At the r2SCAN level, B1 In1 N1 P1 [No. 160] (at 10 GPa) shows a lowest q = 0 optical phonon frequency ν$_{opt}$ (minus sign if imaginary) of 142.8 cm⁻¹, an average lattice thermal conductivity at 300 K of 91.29 W/m·K, an in-plane (⊥ c) lattice thermal conductivity at 300 K of 106.3 W/m·K, a c-axis κ$_{lat}$ at 300 K of 61.31 W/m·K and a Tr(κ$_L$)/3 at 300 K with zero isotopic mass variance of 93.16 W/m·K.

At the rVV10 level, Mo1 S2 Se2 Sn1 [No. 187] (remark: doubtful: it relaxed to a cell whose proportions differ from the given one's by over 8%) shows a formation enthalpy of -0.34 eV/atom.

At the r2SCAN+rVV10 level, Fe1 Hf1 Ni1 Si2 [No. 119] shows a formation enthalpy of -0.62 eV/atom.

At the LDA level, Ge1 Se1 Sn1 Te1 [No. 11] (+2% uniaxial strain along [010]) shows an energy difference ΔE with respect to the unstrained lattice of 1.912 meV atom⁻¹ and a longitudinal stress in uniaxial tension (+) or compression (−) of 1.147 GPa.

At the HSE06 level, AlAsO4 [Cmmm] shows a formation enthalpy of -2.08 eV/atom. When AlAsO4 (P3121) is measured, the formation enthalpy is -1431.1 kJ/mol, or -2.4721 eV/atom (298.15 K).

According to HSE06, Mg2Hg5S7 [R3m] (remark: doubtful: two programs disagree under PBEsol) has a c-axis length of 70.63 Å.

At the rVV10 level, Br1 Cd1 I3 Zn1 [No. 1] shows a Hill-averaged shear modulus G$_H$ of 3.05 GPa, an E$_{VRH}$ of 8.32 GPa and a Poisson's ratio (Voigt–Reuss–Hill average) of 0.363.

At the HSE06 level, Y$_2$Se$_3$ (yttrium(III) selenide) [No. 12] shows an atomic volume of 28.9 Å³/atom.

According to AM05, K4SeS3 [P3m1] has a hole effective mass (harmonic mean over directions) of 1.125 m₀ and a mixing energy relative to KS and KSe in the P63/mmc structure of 5.753 meV atom⁻¹.

According to HSE06, Lu$_2$Te$_3$ (lutetium(III) telluride) [No. 11] has a calculated direct band gap of 1.451 eV.

According to PBEsol, Ge1 Si3 W2 [No. 99] has a bulk elastic modulus of 221 GPa.

At the PBEsol level, Al1 Co1 Ti1 [No. 107] (-1.5% uniaxial strain along [001]) shows a calculated band gap of 0.00 eV.